DFT results

At the r²SCAN level, orthorhombic Li₂TiCl₄ (Imma, No. 74) shows a ΔHf of -1.95 eV per atom. At the r²SCAN level, orthorhombic europium oxide hydroxide (Pmn2₁, No. 31) shows a theoretical density of 6.60 g/cm^3, an energy above the convex hull of competing phases of 27 meV/atom and a cohesive energy of the solid of 4.92 eV per atom. At the r²SCAN+U level, triclinic Fe₈Ge₃O₁₆ (P1, No. 1) shows a ΔHf of -1.70 eV per atom. According to GGA-PBE, hexagonal tungsten tetraboride (P6₃/mmc, No. 194) has a net magnetization of 0.00 μB per atom. According to HSE, monoclinic Cr₂NbWO₈ (Cm, No. 8) has a computed direct band gap of 1.61 eV. According to r²SCAN, tetragonal WRu₃Ga₂ (P4/nmm, No. 129) has a net magnetization of 0.00 μB per atom. At the r²SCAN+rVV10 level, Nb2SbN2 (I4/mmm) shows a net magnetization of 0.00 μB per atom. At the r²SCAN level, Tb8CoGa3 (P63mc) shows a cell volume per atom of 25.1 A^3/atom. At the r²SCAN+rVV10 level, orthorhombic Cs₂HgPb (Cmcm, No. 63) shows a ΔHf of -0.33 eV per atom. At the r²SCAN level, tetragonal Hf₂CoGa₈ (P4/mmm, No. 123) shows a G of 47 GPa and an E-modulus of 125 GPa. At the r²SCAN level, hexagonal CeNi₅ (P6/mmm, No. 191) shows a largest local moment of 0.47 μ_B, a saturation magnetization of 0.16 T and an unsigned degree of spin polarisation at EF of 53 %. According to r²SCAN, BaSrZr2O6 (Pmc21) has a net magnetization of 0.00 μB per atom. According to DD-r²SCANH with spin-orbit coupling, orthorhombic Sr₂NiH₄ (Pnma, No. 62) has a smallest vertical gap relative to the band gap Eg, both from DD-r2SCANH of 0.16 eV. At the GGA-PBE level, orthorhombic sodium metaaluminate (Pna2₁, No. 33) shows a ΔHf of -2.56 eV per atom. In experiments on it, the formation enthalpy is -1137.3 kJ/mol, or -2.9468 eV/atom (298 K). According to r²SCAN, Na3YbF6 (R-3) has a net magnetization of 0.10 μB per atom. At the r²SCAN level, chalcopyrite CuGaTe2 (I-42d) shows a computed direct band gap of 0.72 eV. As measured, it has a band gap of 1.23 eV (chalcopyrite).